DFT results

rev-vdW-DF2//r²SCAN+rVV10 predicts that AlCl3 adsorbed on hydroxylated monoclinic HfO2(001), with 7.6 bridging OH per nm² (coverage 0.95 per nm², intact) (remark: not checked against measurements; at best metastable, as a reacted form is lower in r2SCAN+rVV10) has an adsorption energy relative to ½ Al2Cl6 of -1.81 eV.

RPBE-D3(0) on r²SCAN+rVV10 geometries predicts that one HCl molecule on free-standing monolayer h-BN with a triangular nine-atom hole (six B and three N) whose 9 rim atoms each carry one H (remark: r2SCAN+rVV10 missed its lab check on the few such cases measured; the molecule can also react with the sheet) has an adsorption energy at the physisorption minimum (negative for binding) of -0.450 eV.

ωB97M-V//r²SCAN+rVV10 predicts that AlMe3 adsorbed on Si0.5Ge0.5(100), with OH on each dimer's Si and H on its Ge, on alternate sides of the row (non-dissociative adsorption, θ = 0.82 nm⁻²) (remark: not checked against measurements; one random arrangement of the alloy; at best metastable, as a reacted form is lower in r2SCAN+rVV10) has an E_ads (vs. ½ Al2Me6) of -0.95 eV.

BEEF-vdW on rescaled rev-vdW-DF2 geometries gives N/W(110) (1.8 N atoms per nm², energetically preferred site) (remark: the same calculation in rev-vdW-DF2 missed its lab check on pure metals) an Ead of N with μ_N = E(NH3) − (3/2) E(H2) (gas-phase molecules, negative if exothermic) of -1.01 eV.

BEEF-vdW on rescaled rev-vdW-DF2 geometries predicts that atomic carbon adsorbed on the Al–Ni-terminated (110) surface of NiAl (1.4 C atoms per nm², energetically preferred site) (remark: the same calculation in rev-vdW-DF2 missed its lab check on pure metals) has an Ead for CH4(g) → C(ad) + 2 H2(g) (Ead < 0 exothermic) of 2.26 eV.

RPBE-D3//r²SCAN+rVV10 predicts that AlMe2Cl adsorbed on Si(100)-(2×1), with one NH2 and one H on each dimer, and every NH2 on the same side of the row (coverage 0.85 per nm², intact) (remark: not checked against measurements) has an adsorption energy relative to ½ [AlMe2Cl]2 of -0.88 eV.

r²SCAN+rVV10 gives AlCl3 adsorbed on chlorinated α-Al2O3(0001), with 5.1 terminal Cl and 5.1 bridging OH per nm² (non-dissociative adsorption, θ = 0.73 nm⁻²) (remark: not checked against measurements) an adsorption energy relative to ½ Al2Cl6 of -0.02 eV.

RPBE//r²SCAN+rVV10 gives the reaction As2(g) → As2* (adsorption of a growth species) on clean GaAs(001)-(2×4)β2 (surface cell area 2.55 nm²) (remark: not checked against measurements) an Ead (< 0 for a bound adsorbate) of -0.61 eV.

HSE06-D3(BJ) on r²SCAN+rVV10 geometries predicts that one H2 molecule on free-standing graphene with a 21.8° tilt boundary of pentagons and heptagons (remark: r2SCAN+rVV10 missed its lab check on the few such cases measured) has an adsorption energy at the physisorption minimum (negative for binding) of -0.065 eV.

RPBE on rescaled rev-vdW-DF2 geometries gives O/Pt(111) (2.1 O atoms per nm², energetically preferred site) (remark: the same calculation in rev-vdW-DF2 missed its lab check on pure metals) a ΔE_O = E(O*) − E(*) − [E(H2O, gas) − E(H2, gas)] of 1.43 eV.

rev-vdW-DF2 gives the O adatom on the Si-terminated TaSi2(10-12) surface (1.0 O atoms per nm², energetically preferred site) (remark: this method missed its lab check on pure metals) a ΔE_O = E(O*) − E(*) − [E(H2O, gas) − E(H2, gas)] of -1.56 eV.

rev-vdW-DF2 gives the Cl adatom on the Al-terminated RuAl(100) surface (1.4 Cl atoms per nm², energetically preferred site) (remark: this method missed its lab check on pure metals) an adsorption energy (Cl taken from gaseous HCl minus ½ H2, negative if exothermic) of -1.99 eV.

BEEF-vdW on rescaled rev-vdW-DF2 geometries gives the O adatom on the Si-terminated NiSi2(111) surface (2.0 O atoms per nm², energetically preferred site) (remark: the same calculation in rev-vdW-DF2 missed its lab check on pure metals) a ΔE_O = E(O*) − E(*) − [E(H2O, gas) − E(H2, gas)] of 0.05 eV.

r²SCAN+rVV10 on rescaled rev-vdW-DF2 geometries predicts that C/Ru(10-10) (1.4 C atoms per nm², energetically preferred site) (remark: the same calculation in rev-vdW-DF2 missed its lab check on pure metals) has an Ead for CH4(g) → C(ad) + 2 H2(g) (Ead < 0 exothermic) of 1.59 eV.

r²SCAN+rVV10 predicts that an isolated He atom on free-standing pristine single-layer 1H-WSe2 (remark: r2SCAN+rVV10 missed its lab check on the few such cases measured) has an adsorption energy at the physisorption minimum (negative for binding) of -0.011 eV and an E(in-pore minimum) − E(sheet) − E(free gas) of 4.73 eV.

r²SCAN+rVV10 on rescaled rev-vdW-DF2 geometries gives atomic P on the Al/Rh-terminated RhAl(110) surface (1.3 P atoms/nm², most stable site) (remark: the same calculation in rev-vdW-DF2 missed its lab check on pure metals) an Ead of P with μ_P = E(PH3) − (3/2) E(H2) (gas-phase molecules, negative if exothermic) of -0.74 eV.

RPBE-D3//r²SCAN+rVV10 predicts that AlMe3 adsorbed on GaN(10-10), with one NH2 on each top Ga and one H on each top N (non-dissociative adsorption, θ = 1.01 nm⁻²) (remark: not checked against measurements) has an E_ads (vs. ½ Al2Me6) of -0.98 eV.

ωB97M-V//r²SCAN+rVV10 predicts that the AlCl3/MgO(100) adsorption system with a bare substrate (non-dissociative adsorption, θ = 0.71 nm⁻²) (remark: not checked against measurements) has an adsorption energy relative to ½ Al2Cl6 of -2.23 eV.

rev-vdW-DF2 gives atomic sulfur adsorbed on the Al–Sc-terminated (111) surface of Al3Sc (1.1 S atoms per nm², energetically preferred site) (remark: this method missed its lab check on pure metals) a ΔE_S = E(S*) − E(*) − [E(H2S, gas) − E(H2, gas)] of -2.23 eV.

ωB97M-V//r²SCAN+rVV10 predicts that AlCl3 adsorption on the bare alpha-quartz SiO2(0001) slab capped by siloxane bridges (non-dissociative adsorption, θ = 0.70 nm⁻²) (remark: not checked against measurements) has an adsorption energy relative to ½ Al2Cl6 of -0.11 eV.

RPBE-D3(0) on r²SCAN+rVV10 geometries gives Xe/graphene (one Xe atom, pristine free-standing sheet) (remark: r2SCAN+rVV10 missed its lab check on the few such cases measured) an adsorption energy at the physisorption minimum (negative for binding) of -0.145 eV.

HSE06-D3//r²SCAN+rVV10 gives AlMe3 adsorbed on bare rutile GeO2(110) (non-dissociative adsorption, θ = 0.93 nm⁻²) (remark: not checked against measurements; the gap nearly closes, so it's sensitive to the cell and method; depends on the slab's thickness; at best metastable, as a reacted form is lower in r2SCAN+rVV10) an E_ads (vs. ½ Al2Me6) of -0.76 eV.

ωB97M-V//r²SCAN+rVV10 predicts that AlCl3 adsorbed on hydroxylated monoclinic ZrO2(-111), with 4.5 bridging OH per nm² (coverage 0.75 per nm², intact) (remark: not checked against measurements; a bond of the surface opens) has an adsorption energy relative to ½ Al2Cl6 of -3.12 eV.

ωB97M-V//r²SCAN+rVV10 gives AlCl3 adsorbate on a hydroxylated In2O3(111) surface (bixbyite structure) with a bridging OH coverage of 3.4 per nm² (non-dissociative adsorption, θ = 0.56 nm⁻²) (remark: not checked against measurements; at best metastable, as a reacted form is lower in r2SCAN+rVV10) an adsorption energy relative to ½ Al2Cl6 of -2.64 eV.

HSE06-D3(BJ)//r²SCAN+rVV10 predicts that the reaction InCl(g) → InCl* (adsorption of a growth species) on pristine AlAs(110) (1.36 nm² surface cell) (remark: not checked against measurements) has an adsorption energy (negative if bound) of -2.12 eV.

ωB97M-V//r²SCAN+rVV10 predicts that AlMe2Cl adsorbed on 4H-SiC(000-1), with one H on each top C atom (non-dissociative adsorption, θ = 1.02 nm⁻²) (remark: not checked against measurements) has an adsorption energy relative to ½ [AlMe2Cl]2 of 0.16 eV.

BEEF-vdW on rescaled rev-vdW-DF2 geometries predicts that atomic H on the Cu(111) surface (2.0 H atoms/nm², most stable site) (remark: the same calculation in rev-vdW-DF2 missed its lab check on pure metals) has a H binding energy on the surface relative to half a gas-phase H2 molecule (negative if exothermic) of -0.01 eV.

rev-vdW-DF2 gives atomic O on the ferromagnetic Ni(111) surface (2.1 O atoms per nm², energetically preferred site) (remark: this method missed its lab check on pure metals) a ΔE_O = E(O*) − E(*) − [E(H2O, gas) − E(H2, gas)] of -0.11 eV.

HSE06-D3//r²SCAN+rVV10 predicts that TMA adsorbed on H-terminated Ge(111) with one H per outermost Ge atom (non-dissociative adsorption, θ = 0.80 nm⁻²) (remark: not checked against measurements) has an E_ads (vs. ½ Al2Me6) of -0.07 eV.

RPBE-D3//r²SCAN+rVV10 predicts that AlMe3 adsorbed on bare anatase TiO2(101) (non-dissociative adsorption, θ = 0.86 nm⁻²) (remark: not checked against measurements) has an E_ads (vs. ½ Al2Me6) of -0.96 eV.

r²SCAN+rVV10 on rescaled rev-vdW-DF2 geometries predicts that atomic Cl on the stepped Mo(321) surface (1.8 Cl atoms per nm², energetically preferred site) (remark: the same calculation in rev-vdW-DF2 missed its lab check on pure metals) has an adsorption energy (Cl taken from gaseous HCl minus ½ H2, negative if exothermic) of -2.58 eV.

BEEF-vdW on rescaled rev-vdW-DF2 geometries gives the P adatom on the Si-terminated CoSi2(111) surface (2.0 P atoms per nm², energetically preferred site) (remark: the same calculation in rev-vdW-DF2 missed its lab check on pure metals; the thin clean slab is slightly more stable with its upper planes slid) an Ead of P with μ_P = E(PH3) − (3/2) E(H2) (gas-phase molecules, negative if exothermic) of -0.54 eV.